First-principles data

r2SCAN gives a dilute Cu solute in ScTi4N4 (C2/m) a dilute heat of solution of Cu of 3.06 eV, a heat of solution of copper at its solubility limit of 3.14 eV, a relaxation volume of the Cu solute of 9.2 Å^3 and a heat of solution at saturation minus that from the element of 0.07 eV.

r2SCAN predicts that copper dissolved at low concentration in cubic ZnFe3N4 (P-43m, #215) has a dilute heat of solution of Cu of 1.22 eV, a heat of solution of copper at its solubility limit of 1.47 eV, a relaxation volume of the Cu solute of -2.9 Å^3 and a heat of solution at saturation minus that from the element of 0.25 eV.